Computed values

According to DFT-r2SCAN, a (001) film of NiCu3 (about 13 Å thick ({10-10} on the underlying hexagonal axes), with Fe for the outermost Cu) has a DOS near E<sub>F</sub> (about ±0.2 eV) of 0.529 states/eV per atom, a spin polarization ratio near the Fermi energy of -36.87 % and a maximum local spin moment of 3.171 μ_B.
According to optPBE-vdW, the (001) surface plane of PdAu<sub>4</sub>Ag<sub>4</sub> (#139) (6.0 Å film) (remark: doubtful: the k-mesh, or the interpolation on it, may be too coarse) has a DOS near E<sub>F</sub> (about ±0.2 eV) of 0.326 states/eV per atom.
According to LDA (VWN), a (001) thin film of thulium (about 8 Å thick, with Zr for the outermost Tm) (remark: doubtful: the run may have ended in a false, metastable or unconverged electronic or spin state) has a DOS near E<sub>F</sub> (about ±0.2 eV) of 3.801 states/eV per atom and a maximum local spin moment of 0.000 μ_B.
According to DFT-r2SCAN, Pt4Ni3Ga (I4/mmm) has a DOS near E<sub>F</sub> (about ±0.2 eV) of 0.823 states/eV per atom, a spin polarization ratio near the Fermi energy of -60.58 % and a maximum local spin moment of 0.971 μ_B.
At the DFT-r2SCAN level, the (10-10) surface plane of TiRh<sub>3</sub> (#194) (9.4 Å film) shows a DOS near E<sub>F</sub> (about ±0.2 eV) of 0.837 states/eV per atom.
According to DFT-PBEsol, a (100) thin film of HfTi<sub>2</sub>Al<sub>2</sub> (about 7 Å thick (on the ordered crystal's own axes), with Mg for the outermost Al) (remark: doubtful) has a DOS near E<sub>F</sub> (about ±0.2 eV) of 1.341 states/eV per atom.
At the DFT-r2SCAN level, the (10-11) surface plane of Fe<sub>3</sub>SnGe (#166) (17.0 Å film) shows a DOS near E<sub>F</sub> (about ±0.2 eV) of 0.519 states/eV per atom, a spin polarization ratio near the Fermi energy of -22.90 % and a maximum local spin moment of 2.969 μ_B.
At the DFT-PBEsol level, the (010) surface plane of ZrGa<sub>2</sub> (#65) (12.8 Å film) (remark: doubtful: the k-mesh, or the interpolation on it, may be too coarse) shows a DOS near E<sub>F</sub> (about ±0.2 eV) of 0.341 states/eV per atom.
At the r2SCAN+SOC level, the (11-20) surface plane of Ag<sub>3</sub>Cu<sub>2</sub>Al<sub>2</sub> (#160) (7.0 Å film) shows a DOS near E<sub>F</sub> (about ±0.2 eV) of 0.269 states/eV per atom.
According to SCAN+rVV10, a two-dimensional crystal of MnSeTe (#156) (3 layers) has a DOS near E<sub>F</sub> (about ±0.2 eV) of 0.377 states/eV per atom, a spin polarization ratio near the Fermi energy of 75.49 % and a maximum local spin moment of 3.657 μ_B.
According to mBEEF, the (100) surface of SrRuAgP (P4/nmm) (4.0 Å film) has a DOS near E<sub>F</sub> (about ±0.2 eV) of 0.495 states/eV per atom.
According to DFT-r2SCAN, the (11-20) surface plane of Sr<sub>2</sub>Ca<sub>4</sub>La (#156) (3.9 Å film) has a DOS near E<sub>F</sub> (about ±0.2 eV) of 1.683 states/eV per atom.
According to DFT-PBEsol, the (001) surface plane of Ta<sub>5</sub>Sb<sub>4</sub> (#87) (5.3 Å film) has a DOS near E<sub>F</sub> (about ±0.2 eV) of 0.743 states/eV per atom.
At the DFT-PBEsol level, KAg<sub>2</sub>SbSe<sub>4</sub> (#121) shows a DOS near E<sub>F</sub> (about ±0.2 eV) of 0.034 states/eV per atom.
At the DFT-HSE06 level, the (10-11) surface plane of Rh<sub>3</sub>Sn<sub>4</sub> (#166) (10.5 Å film) shows a DOS near E<sub>F</sub> (about ±0.2 eV) of 0.434 states/eV per atom.
At the DFT-r2SCAN level, the (11-20) surface plane of CoAgCu<sub>5</sub> (#160) (3.9 Å film) shows a DOS near E<sub>F</sub> (about ±0.2 eV) of 0.322 states/eV per atom, a spin polarization ratio near the Fermi energy of -22.46 % and a maximum local spin moment of 2.119 μ_B.